- WPtCaO6 (space group P312, #149): MN15-L hole conductivity effective mass (directional harmonic mean) 1.869 m0
- SnPb4SSe4 (space group R3m, #160): HSE06 (remark: doubtful) hole conductivity effective mass (directional harmonic mean) 0.114 m0
- MgCaAsN3 (space group P21, #4): GGA-PBEsol hole conductivity effective mass (directional harmonic mean) 2.373 m0, G_H 57.70 GPa, E_Hill 149.5 GPa, Γ-point frequency of the computational cell's topmost phonon branch 819.7 cm⁻¹, excess enthalpy over a mechanical mixture of Cmc21 Mg2AsN3 and Cmc21 Ca2AsN3 -0.573 meV/atom, VRH Poisson's ratio 0.296
- KRb2Sc3Te6 (space group Cm): WC (remark: doubtful) hole conductivity effective mass (directional harmonic mean) 0.328 m0
- CsAlTe2 (space group I4/mcm): r²SCAN hole conductivity effective mass (directional harmonic mean) 0.615 m0
- ordered TlGaSTe0.5Se0.5 (space group Pm, #6): r²SCAN (remark: doubtful: it relaxed to a cell whose proportions differ from the given one's by over 8%) hole conductivity effective mass (directional harmonic mean) 0.770 m0
- MgMn2O8 (space group P-3m1): optB88-vdW hole conductivity effective mass (directional harmonic mean) 2.570 m0
- RbCs3HFBr2 (space group Pm, #6): r²SCAN (remark: doubtful) hole conductivity effective mass (directional harmonic mean) 2.478 m0
- GaNaSSe (space group I212121, #24): r2SCAN+SOC hole conductivity effective mass (directional harmonic mean) 0.591 m0
- Pt3Rb2Se4 (space group Fmmm, #69): r²SCAN hole conductivity effective mass (directional harmonic mean) 0.748 m0
- TiAg3F7 (space group Cm, #8): GGA-PBEsol (remark: doubtful) hole conductivity effective mass (directional harmonic mean) 4.729 m0
- HfSnSi2O7 (space group C2, #5): optPBE-vdW (remark: doubtful) hole conductivity effective mass (directional harmonic mean) 1.998 m0
- Sn2Hf3SSe9 (space group P3m1, #156): rVV10 hole conductivity effective mass (directional harmonic mean) 0.666 m0, G_H 19.97 GPa, E_Hill 50.32 GPa, elastic stiffness constant C11 107.8 GPa, elastic stiffness constant C12 25.79 GPa
- Mg4PAsI2 (space group P2/m): r²SCAN hole conductivity effective mass (directional harmonic mean) 0.363 m0, G_H 21.99 GPa, E_Hill 56.73 GPa, Γ-point frequency of the computational cell's topmost phonon branch 318.6 cm⁻¹, VRH Poisson's ratio 0.290, v_L (polycrystal) 4.374 km/s
- V3Nb3Hf2S12 (space group P1, #1): HSE03 (remark: doubtful) hole conductivity effective mass (directional harmonic mean) 3.742 m0
- TaLuN2O (space group Ima2, #46): r²SCAN hole conductivity effective mass (directional harmonic mean) 1.332 m0